alpha-alumina (R-3c, No. 167), Va$_\text{O}$–C$_\text{O}$ center, charge +1, spin 1/2, about C1 symmetry, nucleus: Al with 4 O at 1.77 to 2.03 Å and 1 C at 1.87 Å, 1.87 Å from the atom with the most spin / hybrid DFT (HSE06) (remark: the isotropic part lacks core polarization) / smallest-magnitude principal value of the ²⁷Al hyperfine tensor: -25.1 MHz / intermediate-magnitude principal value of the ²⁷Al hyperfine tensor: -33.1 MHz / largest-magnitude principal value of the ²⁷Al hyperfine tensor: -34.3 MHz